Simulation summary

rev-vdW-DF2 run on surface decomposition of HCHO* to HCO* + H* on the Al termination of RuAl(100) (remark: this method missed its lab check) finished: activation energy from the adsorbed reactant = 0.83 eV, apparent activation energy relative to the gas-phase reactant = -1.06 eV
r2SCAN+rVV10 run on porous organosilicate glass (SiCOH) with a CH3:Si ratio of 2:3 (Si₂₇C₁₈O₄₅H₅₄ model), one HCl molecule, most favorable site in one cell, center to nearest glass atom 2.74 Å before insertion, shortest contact after insertion 1.79 Å for H–O, no thermal motion (remark: the glass is a bond-switching model) finished: net Bader charge on the molecule = -0.03 e, intramolecular bond length = 1.312 Å, Δr_max of the host atoms = 0.26 Å, energy cost of deforming the glass = 0.05 eV
DFT (r2SCAN) run on fcc Cu Σ13 (320)[001] symmetric tilt grain boundary containing In, 1 solute atom per 0.69 nm² (remark: not checked against measurements) finished: solute energy at the fracture surface, left in place after cleavage, relative to substitutional solution in bulk Cu (negative = segregates) = -1.29 eV
PBEsol ΔSCF on HSE06 geometries run on Al-doped HfO₂/SiO₂ bilayer on the Si(001) substrate, O atom (bonded to 1 Si at 1.60 Å and 1 Al at 1.80 Å with an angle of 141°; 0.7 Å into the amorphous HfO2 from the SiO2/HfO2 interface nearest the channel's upper face) in a stack (remark: atoms' shifts narrowly missed their lab check; one small model of the interface; includes this model's interface dipole) finished: ΔBE(O 1s) vs. the interior mean of the a-SiO₂ on the channel's top surface = -0.55 eV, initial-state (IS) core-level shift ΔE_IS of O 1s, with the mean binding energy inside the amorphous SiO₂ on the channel's top face taken as zero = -0.11 eV, final-state contribution to the O 1s core-level shift relative to the mean line inside the amorphous SiO₂ on the upper face of the channel = -0.44 eV